Computed values

| compound | space group | method | E_form [eV/atom] |
|---|---|---|---|
| KSrH3 | R3c | r²SCAN | -0.44 |